Simulation summary

According to r2SCAN+rVV10, R-3c GaBO3(10-11) on P42/ncm AuBr(001) has a work of separation of 0.241 J/m², a shortest distance across of 2.89 Å and an interface dipole of 0.432 eV. At the r2SCAN+rVV10 level, the tetragonal Zr3Ge(100)/L12 NbIr3(100) interface shows a work of separation of 5.14 J/m², a shortest distance across of 2.46 Å and a contact potential of -1.43 eV. At the r2SCAN+rVV10 level, the hexagonal Si3N4(10-10)/trigonal Ge2Sb2Te5(0001) interface shows a work of separation of 0.827 J/m², a shortest distance across of 2.10 Å and an interface dipole of 1.85 eV. According to r2SCAN+rVV10, the rock-salt KI(100)/tetragonal Sr4As2O(001) interface has a work of separation of 0.599 J/m², a shortest distance across of 3.31 Å and an interface dipole of 0.0917 eV. According to r2SCAN+rVV10, the tetragonal WSi2(101)/hexagonal AlN(0001)A interface, lattice match 2 (remark: this method failed a lab check: work of separation) has a work of separation of 2.84 J/m². At the r2SCAN+rVV10 level, Ir(001) on Ga2O3(100) (β-gallia structure) (remark: this method failed a lab check: a work of adhesion's change between two substrates) shows a work of separation of 1.16 J/m², a work of adhesion (at most twice the metal's surface energy) of 1.16 J/m² and a contact angle of 132 degrees. At the r2SCAN+rVV10 level, the cubic Rb2O(110)/tetragonal Sr4As2O(001) interface, lattice match 3 shows a work of separation of 0.860 J/m², a shortest distance across of 2.26 Å and an interface dipole of -1.92 eV. At the r2SCAN+rVV10 level, the cubic BaZrO3(100)/cubic ZrOS(100) interface, lattice match 2 shows a work of separation of 2.28 J/m², a shortest distance across of 2.09 Å and an interface dipole of -0.813 eV. According to r2SCAN+rVV10, the orthorhombic Cu2GeTe3(010)/orthorhombic P2O5(100) interface (remark: this method failed a lab check: work of separation) has a work of separation of 0.109 J/m². According to r2SCAN+rVV10, the rhombohedral InF3(10-14)/tetragonal ZnP2(001) interface has a work of separation of 1.08 J/m², a shortest distance across of 1.94 Å and an interface dipole of 2.13 eV. At the r2SCAN+rVV10 level, the tetragonal HfO2(101)/tetragonal ZrO2(101) interface shows a work of separation of 3.09 J/m², a shortest distance across of 2.06 Å and an interface dipole of 0.108 eV. At the r2SCAN+rVV10 level, the cubic NaCl(110)/orthorhombic CaTiO3(001) interface, lattice match 2 shows a work of separation of 0.859 J/m², a shortest distance across of 2.17 Å and an interface dipole of -1.10 eV. According to r2SCAN+rVV10, Pnma BaCl2(001) on P63/m AcBr3(10-10) has a work of separation of 0.409 J/m², a shortest distance across of 3.21 Å and an interface dipole of -0.837 eV. According to r2SCAN+rVV10, the hexagonal MgB2(10-10)/orthorhombic SrHfO3(001) interface (remark: this method failed a lab check: work of separation) has a work of separation of 2.21 J/m². At the r2SCAN+rVV10 level, the rutile IrO2(100)/cubic RbCl(100) interface, lattice match 2 (remark: this method failed a lab check: work of separation) shows a work of separation of 0.717 J/m². At the r2SCAN+rVV10 level, the fcc Pd(111)/hexagonal WN(0001) interface, lattice match 3 shows a work of separation of 5.43 J/m², a shortest distance across of 2.45 Å and a contact potential of -0.0381 eV. According to r2SCAN+rVV10, Pmmn TaNi3(001) on I-42d ZnSiAs2(110) (remark: this method failed a lab check: work of separation) has a work of separation of 2.67 J/m². According to r2SCAN+rVV10, the cubic Fe4N(110)/tetragonal CuGaS2(110) interface (remark: this method failed a lab check: work of separation) has a work of separation of 2.26 J/m². According to r2SCAN+rVV10, the cubic LiCl(100)/hexagonal MoTe2(0001) interface has a work of separation of 0.229 J/m², a shortest distance across of 3.57 Å and an interface dipole of 0.0773 eV. According to r2SCAN+rVV10, the cubic LaS(100)/cubic LiZn(110) interface, lattice match 2 has a work of separation of 1.11 J/m², a shortest distance across of 2.51 Å and a contact potential of -1.87 eV. At the r2SCAN+rVV10 level, the trigonal MgBr2(0001)/trigonal Hf2N2S(01-11) interface shows a work of separation of 0.276 J/m², a shortest distance across of 3.29 Å and an interface dipole of -0.423 eV. At the r2SCAN+rVV10 level, the cubic NaCl(110)/cubic Cu3TaS4(110) interface, lattice match 2 shows a work of separation of 0.661 J/m², a shortest distance across of 2.20 Å and an interface dipole of -0.485 eV. At the r2SCAN+rVV10 level, the hexagonal Cd(0001)/cubic BP(110) interface (remark: this method failed a lab check: work of separation) shows a work of separation of 0.955 J/m². At the r2SCAN+rVV10 level, Nb(110) on Sr-ended SrZrO3(010) (orthorhombic perovskite structure) (remark: this method failed a lab check: a work of adhesion's change between two substrates) shows a work of separation of 1.30 J/m², a work of adhesion (at most twice the metal's surface energy) of 1.30 J/m² and a contact angle of 118 degrees.